Calculated properties

crystal  space group  method  result
cupric oxide  P42/mmc  r²SCAN  principal EFG component V_zz at the Cu site 1.25 ×10²¹ V/m²; electric field gradient asymmetry η at the copper nucleus 0.63; magnitude of the Cu quadrupole coupling constant 6.63 MHz; frequency of the uppermost Cu NQR line 3.53 MHz; principal EFG component V_zz at the O site -0.60 ×10²¹ V/m²; electric field gradient asymmetry η at the oxygen nucleus 0.84
AuAlBr5 (gold aluminum bromide)  C2/c  r2SCAN+rVV10  absorption cross section per particle volume (C_abs/V) for a small sphere immersed in water, 400 to 700 nm 4.7 μm²/μm³; absorption cross section per particle volume (C_abs/V) for a small sphere immersed in water, 700 to 1350 nm 14 μm²/μm³